First-principles data

Calculations on the Hᵢ–V_Al complex in θ-Al₂O₃ (C2/m) (charge +1, spin 3/2, on the Al site with 4 O at a mean 1.77 Å, about Cs symmetry, nucleus: O with 3 Al at 1.80 to 1.94 Å, 4.76 Å from the atom with the most spin, mean of 2 alike) with HSE06 hybrid DFT yield an isotropic hyperfine interaction with the oxygen-17 nucleus of -13.8 MHz, an anisotropic part b of the ¹⁷O hyperfine interaction (A∥ = a_iso + 2b) of -25.8 MHz, an eQV_zz/h at the ¹⁷O nucleus of -6.51 MHz, a η_Q of 0.44, a spin density integrated over the atom's Voronoi cell of 0.470 electrons and a N_s↑ − N_s↓ in the atom's PAW sphere of 0.009 electrons.

With DD-PBE0 on HSE06 geometries, we obtain for the Liᵢ–Ga_Si complex in quartz (SiO₂) (P3₂21) (charge -1, spin 1/2, about C1 symmetry, nucleus: O with 1 Si at 1.57 Å and 1 Ga at 1.88 Å, 1.88 Å from the atom with the most spin) (remark: this charge is never the stable one) an isotropic hyperfine interaction with the oxygen-17 nucleus of -123 MHz, an anisotropic part b of the ¹⁷O hyperfine interaction (A∥ = a_iso + 2b) of -19.3 MHz and a spin density integrated over the atom's Voronoi cell of 0.127 electrons.

With PBEsol on HSE06 geometries, we obtain for a vanadium-for-Hf substitution in monoclinic HfO₂ (P2₁/c) (charge 0, spin 1/2, about C1 symmetry, nucleus: O with 3 Hf at 2.14 to 2.25 Å and 1 V at 2.18 Å, 2.18 Å from the atom with the most spin) an isotropic hyperfine interaction with the oxygen-17 nucleus of 2.66 MHz, an anisotropic part b of the ¹⁷O hyperfine interaction (A∥ = a_iso + 2b) of -2.75 MHz, an eQV_zz/h at the ¹⁷O nucleus of -1.80 MHz and a spin density integrated over the atom's Voronoi cell of 0.007 electrons.

Calculations on the Li_Ga–Hf_Ga complex in monoclinic Ga₂O₃ (charge 0, spin 1/2, on the Ga site with 6 O at a mean 2.00 Å and the Ga site with 6 O at a mean 2.00 Å, about C1 symmetry, nucleus: O with 3 Ga at 1.84 to 1.96 Å, 2.99 Å from the atom with the most spin) with DD-PBE0 on HSE06 geometries yield an isotropic hyperfine interaction with the oxygen-17 nucleus of -5.82 MHz, an anisotropic part b of the ¹⁷O hyperfine interaction (A∥ = a_iso + 2b) of -4.54 MHz, an eQV_zz/h at the ¹⁷O nucleus of 4.71 MHz and a spin density integrated over the atom's Voronoi cell of 0.023 electrons.

Calculations on the Si_Zr–Nb_Zr complex in monoclinic ZrO₂ (P2₁/c) (charge 0, spin 1/2, about C1 symmetry, nucleus: O with 1 Si at 1.68 Å, 2 Zr at 2.36 to 2.82 Å and 1 Nb at 2.51 Å, 2.51 Å from the atom with the most spin) with r²SCAN on HSE06 geometries (remark: in a test radical the isotropic part was over 25% off the all-electron value) yield an isotropic hyperfine interaction with the oxygen-17 nucleus of -4.73 MHz and an anisotropic part b of the ¹⁷O hyperfine interaction (A∥ = a_iso + 2b) of -1.51 MHz.

With r²SCAN on HSE06 geometries, we obtain for Ga on Hf's site next to Ta on Hf's site in HfZrO4 (Pc) (polar orthorhombic phase, Hf and Zr in alternate (001) planes, charge +1, spin 1/2, about C1 symmetry, nucleus: O with 2 Zr at 2.04 to 2.15 Å and 1 Hf at 2.14 Å, 2.83 Å from the atom with the most spin) (remark: a lower, rearranged state exists; in a test radical the isotropic part was over 25% off the all-electron value) an isotropic hyperfine interaction with the oxygen-17 nucleus of -3.67 MHz and an anisotropic part b of the ¹⁷O hyperfine interaction (A∥ = a_iso + 2b) of -3.05 MHz.

Calculations on the Si_Hf–F_O complex in zircon-type HfSiO₄ (charge +2, spin 1/2, about C1 symmetry, nucleus: O with 2 Si at 1.71 to 1.77 Å and 1 Hf at 2.56 Å, 2.64 Å from the atom with the most spin) with DD-PBE0 on HSE06 geometries yield an isotropic hyperfine interaction with the oxygen-17 nucleus of -10.9 MHz, an anisotropic part b of the ¹⁷O hyperfine interaction (A∥ = a_iso + 2b) of -4.52 MHz, an eQV_zz/h at the ¹⁷O nucleus of -6.65 MHz and a spin density integrated over the atom's Voronoi cell of 0.024 electrons.

Calculations on the V_Ge–Sb_Ge complex in rutile GeO₂ (P4₂/mnm) (charge -2, spin 1/2, about C1 symmetry, nucleus: O with 3 Ge at 1.86 to 1.92 Å, 2.56 Å from the atom with the most spin) with PBEsol on HSE06 geometries yield an isotropic hyperfine interaction with the oxygen-17 nucleus of -0.89 MHz, an anisotropic part b of the ¹⁷O hyperfine interaction (A∥ = a_iso + 2b) of -6.40 MHz, an eQV_zz/h at the ¹⁷O nucleus of 6.92 MHz and a spin density integrated over the atom's Voronoi cell of 0.036 electrons.